We ran LDA on Te5Se [P1] and found that its formation energy from the elements is 0.0 eV/atom.

We ran HSE06 on Pd2AlGaTe8 [#2] (remark: doubtful: it includes the strain energy of another functional's geometry) and found that its formation energy from the elements is -0.3 eV/atom.

When Lu2SnN [R-3m] is calculated with r2SCAN+D3(BJ), the formation energy from the elements is -1.4 eV/atom.

When Na2In2S3Te [C2] is calculated with r2SCAN, the formation energy from the elements is -1.0 eV/atom.

When SrCa5Se6 [#12] is calculated with HSE06, the formation energy from the elements is -2.2 eV/atom.

When Ta2Nb2VN5 [#187] is calculated with LDA (remark: doubtful: it includes the strain energy of another functional's geometry), the formation energy from the elements is -1.5 eV/atom.

When Ni5SiAs [#123] is calculated with LAK, the formation energy from the elements is -0.3 eV/atom.

We ran BLYP on Na2BaSiTe4 [#121] (remark: doubtful: it includes the strain energy of another functional's geometry) and found that its formation energy from the elements is -0.9 eV/atom.

When Pt2CuAl3 [P-3m1] is calculated with PBEsol, the formation energy from the elements is -0.8 eV/atom.

We ran PBEsol+D3(BJ) on BeZn3SSe3 [P3m1] (remark: doubtful: it includes the strain energy of another functional's geometry) and found that its formation energy from the elements is -0.7 eV/atom.

When InGeP [#8] is calculated with LDA, the formation energy from the elements is 0.2 eV/atom.

When Hg3NI3 [Pm] is calculated with LDA, the formation energy from the elements is -0.1 eV/atom.